Calculated properties

Q: What does r²SCAN ΔSCF on r²SCAN+rVV10 geometries give for an N atom (in C4H10NSi; bonded to 2 C and Si, and to Ru of the surface) of reacted SiH3(NEt2) (split into C4H10NSi (on Ru) and 3 × H (on Ru)) on clean (0001) surface of ruthenium (surface coverage 0.99 nm⁻²) (remark: not checked against measurements; other products may be lower)?
A: The core-level N 1s binding-energy shift (relative to N bonded to 2 C and Si in gaseous SiH3(NEt2), after adding the adsorbate-free surface's work function) is -0.41 eV, the initial-state part of the N 1s shift (relative to N bonded to 2 C and Si in gaseous SiH3(NEt2), after adding the adsorbate-free surface's work function) is 2.37 eV and the final-state (screening) part of the N 1s shift (relative to N bonded to 2 C and Si in gaseous SiH3(NEt2), after adding the adsorbate-free surface's work function) is -2.78 eV.

Q: What does r²SCAN+rVV10 give for gallium- and gadolinium-codoped wurtzite AlN, with 12.5% and 12.5% of cation sites occupied, respectively (cell and ions relaxed to zero stress, single Al36Ga6Gd6N48 SQS cell)?
A: The volume per cation site is 22.70 Å³, the lattice constant ratio (c/a) is 1.595 and the mean u parameter is 0.3827.

Q: What does r²SCAN+rVV10 give for Pt4 cluster adsorbed on clean GaN(10-10) (lowest-energy 2D structure, lying flat)?
A: The minimum Pt–Pt distance within the cluster is 2.53 Å, the shortest interatomic distance to N in the surface is 2.00 Å, the Q_Bader of the cluster is -0.39 e, the Σm_Hirshfeld over the cluster atoms (spin only) is 0.0 μB and the adhesion energy of the cluster to the support, without cluster relaxation energy (positive = attractive) is 9.09 eV.

Q: What does r²SCAN + spin-orbit coupling + Boltzmann transport with a constant mean free path give for primitive tetragonal LuRh4B4 (r2SCAN lattice parameters and atomic positions) (remark: the same calculation in r2SCAN missed its lab check)?
A: The apparent charge-carrier density from the modulus of the mean Hall constant at 295 K is 5.82 ×10²² cm⁻³ and the 295 K Hall mobility per nm of MFP is 0.742 cm² V⁻¹ s⁻¹.

Q: What does B3LYP-D4/C-PCM give for the second transition state in the aqueous oxidation of the Si-Ge bond of SiH(GeH3)(SiH3)-GeH3 (a cluster model of SiGe) by H2O2 (3 further explicit waters, etchant at 1 mol/L, multistep oxidation; at this point: Ge-O forms, Si-Ge breaks, O-O breaks and 2 H transfers)?
A: The Si–Ge distance to the leaving group is 2.574 Å and the magnitude of the unstable-mode frequency is 301 cm^-1.

Task: estimate the DFT (r2SCAN) result for an O atom (bonded to 1 Ga and 3 Zn; 2.77 Å from the defect) at interstitial H (charge +1; as a hydroxyl; nearest metals Ga at 2.4 Å, Zn at 2.5 Å, Zn at 2.6 Å, Zn at 2.8 Å and Ga at 2.9 Å) in amorphous 1:1:2 indium-gallium-zinc oxide (remark: not checked against measurements; a learned potential made the glass; without the cell's charged background, about 0.2 eV higher per unit of positive charge; with the core hole its sign may differ).
Answer: initial-state O 1s binding energy relative to the average for oxygen in the defect-free film 0.44 eV and initial-state O 1s core-level shift (CLS) from the same atom's binding energy in the pristine structure 0.02 eV

Q: What does r²SCAN+rVV10 give for a free-standing (010) film of 8 cation layers cut from polar orthorhombic (Pca21) Hf0.5Zr0.5O2 (polar axis c, Hf and Zr in alternate planes, in-plane lattice relaxed, with areas as cut, bare) (remark: not checked against measurements)?
A: The bond length averaged over cation layer 1 as counted from each of the two surfaces is 2.080 Å, the bond length averaged over cation layer 2 as counted from each of the two surfaces is 2.137 Å, the bond length averaged over cation layer 3 as counted from each of the two surfaces is 2.145 Å and the bond length averaged over cation layer 4 as counted from each of the two surfaces is 2.141 Å.

Task: estimate the B2GP-PLYP-D3(BJ)//ωB97X-D3(BJ) result for the dissociative attachment of a free electron to GeHCl2 (gas phase, products GeCl2⁻ and H) (remark: not checked against measurements).
Answer: thermodynamic threshold (T = 0 K) -0.19 eV

Q: What does DFT (r2SCAN) give for an O atom (bonded to 2 Ga and 1 Zn at 1.83 to 1.96 Å) (the higher in coupling of 2 such) in amorphous 1:3:2 indium-gallium-zinc oxide (pristine structure from quench run 7) (remark: such values missed their lab check; a learned potential made the glass)?
A: The ¹⁷O C_Q is 5.12 MHz and the quadrupolar asymmetry parameter η_Q is 0.63.

Q: What does r²SCAN ΔSCF give for an O atom (neighbours Ga at 1.80 Å (which has 4 O), Ga at 1.85 Å (5 O), Ga at 1.93 Å (5 O)) in amorphous InGaO_x (In/Ga = 1/5) (pristine structure from quench run 1) (remark: not checked against measurements; a learned potential made the glass)?
A: The ΔE_B(O 1s) with respect to the pristine-film O average is -0.18 eV.

Task: estimate the DD-PBE0 on HSE06 geometries result for Fe on Al's site in alpha-Al2O3 (space group R-3c) (charge +1, spin 1, about C1 symmetry, nucleus: O with 1 Fe at 1.87 Å and 3 Al at 1.88 to 2.03 Å, 1.87 Å from the atom with the most spin, the lower in isotropic coupling's size of 2 such).
Answer: isotropic hyperfine interaction with the oxygen-17 nucleus -0.01 MHz, anisotropic ¹⁷O hyperfine coupling constant b (A∥ = a + 2b) 5.10 MHz, e²qQ/h for ¹⁷O -5.22 MHz and local spin population from Voronoi analysis -0.010 electrons

Task: estimate the r²SCAN ΔSCF on r²SCAN+rVV10 geometries result for a Zn atom (bonded to 2 Cl, and to 3 Cu of the surface) of intact adsorbed ZnCl2 on bare Cu(111) (coverage 1.14 per nm²) (remark: not checked against measurements; at best metastable, as a reacted form is lower).
Answer: zinc 2p3/2 core-electron binding energy shift (ΔCEBE) from Zn bonded to 2 Cl in gaseous ZnCl2, after addition of the work function of the surface without adsorbate -4.26 eV, zinc 2p3/2 chemical shift (initial-state part, relative to zinc bonded to 2 Cl in ZnCl2 vapour, after adding the work function of the surface without adsorbates) -0.85 eV and screening contribution ΔE_scr to the Zn 2p3/2 XPS shift from Zn with 2 Cl nearest neighbours in ZnCl2 vapour, after adding the surface's pre-adsorption work function -3.41 eV

Q: What does LAK ΔSCF on r²SCAN geometries give for an In atom (with a share of the trapped electrons; neighbours O at 2.11, 2.16 and 2.34 Å; nearest metal Ga at 2.62 Å; 1.58 Å from the defect) at an O vacancy (charge 0; the missing O was bonded to 1 In, 1 Ga and 1 Zn; nearest metals In at 1.6 Å, Ga at 1.6 Å, Zn at 2.7 Å, Zn at 3.1 Å and Ga at 3.4 Å) in amorphous form of InGaZnO4 (remark: not checked against measurements; a learned potential made the glass)?
A: The ΔE_B(In 3d) with respect to the pristine-film In average is -0.15 eV.

Task: estimate the optB88-vdW//r²SCAN+rVV10 result for the reaction MoOF4 → MoF4* + O* at a full inhibitor layer of butanethiol (bound by BuSH → C4H9* + S* + ½ H2; 2.7 per nm²), less one molecule per cell, on bare tungsten(110) (1.48 nm² surface unit cell) (remark: not checked against measurements).
Answer: TS energy relative to separated reactants -3.49 eV, transition-state energy relative to the adsorbed state 0.05 eV, shift of the transition-state energy by the inhibitor, inhibited less uninhibited surface, each at its best site 0.14 eV and energy change of reaction from isolated reactants to adsorbed products -3.72 eV

Q: What does HSE06 ΔSCF on r²SCAN+rVV10 geometries give for a Hf atom (bonded to 4 N, and to 2 O of the surface) of intact adsorbed Hf(NEtMe)4 on pristine monoclinic HfO2(-111) (surface coverage 0.76 nm⁻²) (remark: not checked against measurements; less sure for a transition metal in a compound)?
A: The Hf 4f7/2 BE shift (ref. Hf bound to 4 N in gaseous TEMAH) is 0.50 eV.

Q: What does B2GP-PLYP-D3(BJ)//ωB97X-D3(BJ) give for the gas-phase ion-pair formation e⁻ + SiF3(NH3) → SiF2(NH3)⁺ + F⁻ + e⁻ (remark: not checked against measurements)?
A: The thermodynamic threshold (T = 0 K) is 8.83 eV.

Q: What does DFT (r2SCAN) give for Sb dissolved interstitially in amorphous silicon nitride SiN:H with 20% H (charge state +1, E_F at midgap, averaged over the lowest-energy site of each cell) (remark: not checked against measurements; the glass is a bond-switching model; the guest binds to a flaw of the glass in some cells)?
A: The dissolution energy relative to bulk Sb is 2.53 eV and the E_sol (ref. free Sb atom) is -0.01 eV.

Task: estimate the a collision-limit estimate on ωB97M-V//PBE0-D3(BJ) result for the gas-phase reaction SiH3(nBu) → SiH3 + nBu (remark: not checked against measurements).
Answer: maximum possible log10 k∞ at 200 °C, k∞ in s⁻¹ -20.5, maximum possible log10 k∞ at 300 °C, k∞ in s⁻¹ -13.6 and maximum possible log10 k∞ at 400 °C, k∞ in s⁻¹ -8.7

Q: What does r²SCAN+rVV10//rev-vdW-DF2 give for Mo(NH)F3*-to-Mo(HF)NF2* conversion on Mo/N-terminated beta-Mo2N(001) (remark: the same calculation in rev-vdW-DF2 missed its lab check)?
A: The forward barrier E_a,fwd, referenced to the adsorbed reactant is 2.26 eV.

Task: estimate the B2GP-PLYP-D3(BJ)//ωB97X-D3(BJ) result for the dissociative attachment of a free electron to SnF3I (gas phase, products SnF2I⁻ and F) (remark: not checked against measurements).
Answer: thermodynamic threshold (T = 0 K) 0.45 eV

Q: What does TASK give for O vacancy with added N near the amorphous Al2O3/amorphous InGaZn4O7 interface (1.9 Å into the a-Al2O3 from interface 1) (remark: one site in one model; a metastable level in HSE06; includes a wider rearrangement of the stack; the same calculation in HSE06 missed its lab check)?
A: The defect level (+4/+3) above E_V of a-InGaZn4O7 is 0.91 eV.

Task: estimate the DFT-PBEsol result for P21/c ZrO2 co-doped with 3.12% Nb on the cation sublattice and 1.56% N on the anion sublattice (cell and ions relaxed to zero stress, single Zr31NbO63N SQS cell) (remark: not checked against measurements).
Answer: min(a_pc, b_pc, c_pc) 5.123 Å, pseudocubic lattice parameter b_pc, with a_pc ≤ b_pc ≤ c_pc 5.203 Å and length of the longest pseudocubic cell edge 5.297 Å

Task: estimate the PBEsol on r²SCAN+rVV10 geometries result for La/Ga co-doped CaTiO3 perovskite (1 La replacing Ca and 1 Ga replacing Ti per 8 f.u.) (P1, one SQS, σ_ij = 0, pseudocubic frame with a ≤ b ≤ c) (remark: not checked against measurements).
Answer: mean Born effective charge Z*_aa of O -3.00 e, average Born effective charge of O along the b axis -3.00 e and site-averaged BEC of O along c -3.00 e

Q: What does DD-PBE0 on HSE06 geometries give for the P self-interstitial in indium monophosphide (InP) (charge +2, spin 1/2, about C3v symmetry, nucleus: P with 4 In at 2.50 to 2.57 Å, 4.93 Å from the atom with the most spin, mean of 3 alike) (remark: this charge is never the stable one)?
A: The local spin population from Voronoi analysis is 0.011 electrons.

Q: What does r²SCAN + Landauer transport give for Ti at the Σ = 9 (114)[1-10] symmetric tilt grain boundary in bcc Mo (substitutional at Mo site, 2.37 solute atoms/nm²) (remark: this method missed its lab check on pure metals' clean boundaries; may not be converged)?
A: The additional specific resistance due to the solute is -0.022 fΩ m², the area-normalized resistance is 0.869 fΩ m², the mean electron reflection probability is 51.6 % and the Landauer conductance per unit area is 0.5943 ×10¹⁵ S/m².

Task: estimate the rev-vdW-DF2 result for the band of the symmetric N-H stretch of weakly hydrogen-bonded NH2 bonded to Al (6 modes per cell) on AlN(0001) surface with 75% of the surface Al sites terminated by NH2 and 25% by NH3 (1.0 nm² supercell) (remark: the slab has an unscreened polarization field).
Answer: average length of the stretching bonds 1.021 Å

Q: What does ωB97M-V//ωB97X-D3(BJ) give for the gas-phase dissociation SbH2(SH) → SbH2 + SH (remark: not checked against measurements)?
A: The bond dissociation energy (BDE) at 0 K is 2.48 eV.

Task: estimate the RPBE//rev-vdW-DF2 result for SiH3N(CH3)2 adsorbed on Ni/Si-terminated NiSi(111) precovered with 2.6 Si per nm² (1.16 nm² cell) (remark: the same calculation in rev-vdW-DF2 missed its lab check on clean surfaces; an adsorbed state may be short-lived; it may split as it lands).
Answer: change in E_ads with respect to the pristine surface (positive = less strongly bound) 0.19 eV

Q: What does DFT-PBEsol give for the 180° domain wall on (10-10) in wurtzite CuI (the zigzag inversion boundary IDB*) (remark: not checked against measurements)?
A: The polarization change across the domain wall is 53.7 μC cm⁻².

Q: What does PW6B95-D3(BJ)//ωB97X-D3(BJ) give for the reactant-side complex (gas-phase ligand exchange, ZnCl2 + AlH(CH3)2 → ZnHCl + Al(CH3)2Cl) (multiplicity = 1) (remark: not checked against measurements)?
A: The H_rel (298 K, separated reactants as zero) is -93.2 kJ mol⁻¹.

Task: estimate the hybrid DFT (HSE06) result for an O vacancy with added H near the interface of amorphous Al2O3 on bixbyite In2O3(001) (0.0 Å into the bixbyite In2O3 from interface 1) (remark: one site in one model; the passivant doesn't stay bonded at the defect; a nearby site is lower; a lower state of another sort isn't counted; not checked against measurements).
Answer: binding energy (positive if bound) relative to interstitial H 7.3 Å into the bixbyite In2O3 (Fermi level at the VBM of bixbyite In2O3) -0.19 eV and binding energy (positive if bound) relative to interstitial H 7.3 Å into the bixbyite In2O3 (Fermi level at mid-gap of bixbyite In2O3) -0.19 eV

Task: estimate the r²SCAN+rVV10//rev-vdW-DF2 result for the splitting of adsorbed C2 into 2 adsorbed carbon atoms on the (0001) surface of cobalt (remark: the same calculation in rev-vdW-DF2 missed its lab check; its magnetic state may differ from rev-vdW-DF2's).
Answer: forward barrier E_a,fwd, referenced to the adsorbed reactant 2.15 eV